crystal  symmetry  case  theory  remark  result
monoclinic HfO2  P21/c  N on O's site next to a vacancy of O, on the O site with 3 Hf neighbours at a mean 2.08 Å and the O site with 3 Hf neighbours at a mean 2.08 Å, net spin 0 μB at charge +3 and 1 μB at charge +2, in a metastable form at charge +2  HISS  one charge is never the lowest (negative U); the host also self-traps holes; such barriers missed their lab check, and real ones can be far lower  E<sub>b</sub>,p (classical, CC diagram, q = +2 before capture) 2.01 eV; Marcus barrier for hole capture in charge state +2 1.74 eV
hydroxylated anatase TiO<sub>2</sub>(001) at a terminal OH coverage of 4.7 nm⁻²  -  surface Ti atom (bonded to 5 O, and to F of the adsorbate; 1.6 Å below the adsorbate-free surface's top heavy atom; one of 2 alike) beside reacted XeF2 (split into Xe (with no bond to the surface) and 2 × F (on Ti)), coverage 0.78 per nm²  r²SCAN ΔSCF on r²SCAN+rVV10 geometries  its lab check passed, but had no case like this; the real surface's full reconstruction is left out; its calibration, in a metal, may not carry over; other products may be lower; less sure for a transition metal in a compound  BE(Ti 2p3/2) relative to E<sub>vac</sub> of the surface prior to adsorption (single-line experimental calibration) 463.51 eV
β-gallium(III) oxide  C2/m, no. 12  calcium–iron complex (Ca<sub>Ga</sub>–Fe<sub>Ga</sub>), charge +1, spin 3/2, on the Ga site with 6 O at a mean 2.00 Å and the Ga site with 6 O at a mean 2.00 Å, about C1 symmetry, nucleus: O with 1 Fe at 1.91 Å, 2 Ga at 1.91 to 2.08 Å and 1 Ca at 2.35 Å, 1.91 Å from the atom with the most spin  HSE06  the ground state is unsure  ¹⁷O A-tensor eigenvalue of smallest magnitude 4.52 MHz; intermediate-magnitude principal value of the ¹⁷O hyperfine tensor -5.74 MHz; largest-magnitude principal value of the ¹⁷O hyperfine tensor -11.6 MHz; core-polarization contribution to the ¹⁷O isotropic hyperfine coupling constant 0.20 MHz
Co<sub>2</sub>Si (dicobalt silicide)  Pnma, no. 62  randomly placed Co atoms on Si sites, 12.0 per 100 lattice sites, or 36% of the Si sites, begun with parallel moments  GGA-PBEsol  -  crystal density 8.41 g/cm³; ΔV/V<sub>0</sub> vs. the defect-free crystal with equal site count (uncertainty ≥ 0.5 percentage points) 1.0 %
4H-SiC(000-1) with a single hydrogen atom chemisorbed on each first-layer C atom  -  etch step H(g) → H (on the site's own C), with the surface's Si-C (the named bond) parted, which frees CH4 (the first reaction of H• near the C-Si back bond of (*Si)CH3; once the site has reacted with 2 H2), 0.98 nm² cell  transition-state theory on HSE06-D3(BJ)//r²SCAN+rVV10  this method missed its lab check on barriers; another bond may react more easily; on the hexagonally stacked one of this polytype's two terraces; semilocal DFT tends to lower or remove radicals' barriers  base-10 logarithm of the reaction rate in s⁻¹ per unoccupied site, starting from the gaseous reactant at 1 Torr and 25 °C -0.3; base-10 logarithm of the reaction rate in s⁻¹ per unoccupied site, starting from the gaseous reactant at 1 Torr and 250 °C 2.1; base-10 logarithm of the reaction rate in s⁻¹ per unoccupied site, starting from the gaseous reactant at 1 Torr and 600 °C 3.5
BN (boron nitride)  F-43m, no. 216  boron-site manganese, charge 0, spin 2, about D2d symmetry, nucleus: B with 4 N at 1.54 to 1.58 Å, 2.6 Å from the atom with the most spin, mean of 8 alike  PBEsol on HSE06 geometries  the ground state is unsure  isotropic ¹¹B hyperfine coupling constant 3.83 MHz; ¹¹B anisotropic hyperfine constant b (A∥ = a + 2b) 1.32 MHz; ∫(ρ↑ − ρ↓) dV over the atom's Voronoi cell 0.018 electrons
α-quartz silicon dioxide  P3<sub>2</sub>21, no. 154  carbon–vacancy complex (C<sub>Si</sub>–V<sub>O</sub>), net spin 0 μB at charge 0 and 1 μB at charge -1, in a metastable form at charge 0  DD-r²SCAN  it has rearranged away from the named sites; such values missed their lab check  PL band width W(0 K) for electron capture by the 0 state 0.71 eV; spectral width of the emission at T = 0 K (h⁺ capture, initial q = -1) 0.71 eV
ordered Ga<sub>0.5</sub>Al<sub>0.5</sub>Sb  P-4m2, no. 115  aluminum-site iridium, an ordered alloy  r²SCAN+rVV10  this charge state isn't settled  minimum Ir–Sb interatomic distance in charge state 0 2.55 Å; magnitude of the Ir displacement from its lattice site for defect charge 0 0.21 Å; minimum Ir–Sb interatomic distance in charge state -1 2.54 Å; magnitude of the Ir displacement from its lattice site for defect charge -1 0.17 Å
gaseous Al(tBu)Cl2  -  name: (tert-butyl)dichloroaluminium  binary-encounter-Bethe (BEB) theory on Hartree-Fock orbitals with an ωB97M-V threshold  this method missed its lab check  σ<sub>max</sub> (total electron-impact ionization) 19.1 Å²
monoclinic zirconium dioxide  -  nitrogen–yttrium complex (N<sub>O</sub>–Y<sub>Zr</sub>), charge +1, spin 1/2, on the O site with 3 Zr at a mean 2.09 Å, about C1 symmetry, nucleus: Zr with 7 O at 2.04 to 2.30 Å, 3.14 Å from the atom with the most spin  HSE06  the isotropic part is numerically unsure by about 3 MHz; the isotropic part lacks core polarization  ⁹¹Zr isotropic hyperfine coupling constant -16.3 MHz
Ti2Ni-type Mg<sub>2</sub>Pd  -  r2SCAN structure  r²SCAN + spin-orbit coupling  -  mean Fermi velocity v<sub>F</sub> 6.39 ×10⁵ m/s
bare TiN(100) surface  -  Si atom (bonded to 4 Br, and to N of the surface) of intact adsorbed SiBr4, coverage 0.86 per nm²  r²SCAN on r²SCAN+rVV10 geometries  partly dissociated, with a bond stretched by over 18%; at best metastable, as a reacted form is lower  atoms-in-molecules (AIM) charge on Si in the ground state 1.39 e; Bader charge of Si with the core hole (hole charge included) 1.08 e; Bader electron gain ΔN of the adsorbate in response to core ionization (overestimates the transferred charge) 0.97
Si-H bond scission in Si(OSiH<sub>3</sub>)<sub>2</sub>(SiH<sub>3</sub>)-H by water, helped by H<sub>3</sub>PO<sub>4</sub>, in aqueous solution (cluster model of native silicon oxide)  -  3 further explicit waters, etchant at 1 mol/L, associative path  PBE0-D3(BJ)/SMD//B3LYP-D4  this method missed its lab check  free energy of the pre-reaction complex with respect to the isolated reactants at 25 °C 26.1 kJ mol⁻¹; ΔG<sub>TS1</sub> vs. isolated reactants (Si–O bond making plus 2 H transfers, T = 25 °C) 83.6 kJ mol⁻¹; Gibbs free energy change for forming the intermediate adduct from the separated reactants at 25 °C 64.7 kJ mol⁻¹; free energy of the second transition state (Si–H bond breaking and hydrogen transfer) with respect to the isolated reactants at 25 °C 91.6 kJ mol⁻¹; Gibbs free energy change from the separated reactants to the product complex at 25 °C -47.9 kJ mol⁻¹
Si–Si oxidation by HO<sub>2</sub>⁻(aq) in silicon modeled as the SiH(SiH<sub>3</sub>)F-SiH<sub>3</sub> cluster  -  3 further explicit waters, etchant at 1 mol/L, an alternative to the lowest path found, multistep oxidation  ωB97M-V/C-PCM//B3LYP-D4  this method missed its lab check; rough, as a constrained structure stands in for a saddle  ΔG‡(25 °C, largest rise from reactants or any earlier minimum) 35.7 kJ mol⁻¹
the reaction Ir(cod)(Cp)* → Ir(Cp)* + cod* on Ir(111) precovered with 1.2 (Cp) per nm²  -  1.61 nm² cell, cod: 1,5-cyclooctadiene  harmonic transition-state theory on rev-vdW-DF2  this method missed its lab check on clean surfaces' barriers; a stray imaginary mode, so a lower structure may lie near; DFT didn't follow the whole path; may be too fast, as any rise to the separated fragments isn't counted  200 °C forward rate constant, log10(k/s⁻¹) -7.3; 300 °C forward rate constant, log10(k/s⁻¹) -3.6; 400 °C forward rate constant, log10(k/s⁻¹) -0.9; log10(reaction probability per collision from the gas) at 300 °C, site blocking by the layer ignored -12.3
H at an interstitial site in amorphous In-Si oxide (In:Si = 14:1 at. ratio)  -  mean over sites, Fermi level at the conduction band minimum, against ½H2  HSE06  a learned potential made the glass; not checked against measurements  defect formation energy E^f[X^q] for q = +1 -1.26 eV; q = -1 formation energy (hydride-only data for q = -1) 1.59 eV